First-principles data

formula; theory; shortest film–substrate distance [Å]; interface dipole Δ [eV]
Fm-3m Au(110) on R-3m KNdS2(10-14); r²SCAN+rVV10; 2.44; 1.73